According to r²SCAN+rVV10, Hf0.5Zr0.5O2 (polar orthorhombic Pca2₁) doped with Ba on 3.12% of the cation sublattice and charge-balanced by vacancies on 1.56% of O sites (epitaxially strained to the (001) plane of the polar phase at +3% biaxial strain, in its own lowest-energy orientation, single Zr16Hf15BaO63 SQS) has an effective coordination number of Ba of 6.8, a mean bond length of Ba of 2.618 Å, an effective coordination number of Hf of 6.3, a mean bond length of Hf of 2.132 Å, an effective coordination number of Zr of 6.4 and a mean bond length of Zr of 2.149 Å.
According to r²SCAN+rVV10, a perovskite-type SrZrO3/BaZrO3 superlattice with (001) interfaces (1/1 cation-plane stacking, zero stress, P21/m symmetry) (remark: not checked against measurements; its symmetry isn't settled) has an effective coordination number of Ba of 10.3, a largest displacement of Ba from its ideal site of 0.03 Å, a mean bond length of Zr of 2.097 Å, a shortest bond of Zr of 2.070 Å, an effective coordination number of Zr of 6 and a largest displacement of Zr from its ideal site of 0.04 Å.